First-principles data

α-quartz SiO2 (P3221), B on Si's site next to S on O's site, charge +2, C1 symmetry
functional: r2SCAN meta-GGA
average B–O bond length over 2 bonds to the defect B: 1.331 Å
total magnetic moment (spin contribution): 1 μ_B